First-principles data

formula & symmetry & method & cell volume per atom [Å³/atom] \\
\hline
tetragonal Cs$_{3}$TaO$_{4}$ & I$\bar{4}$2m & r²SCAN+D3(BJ)-ATM & 27 \\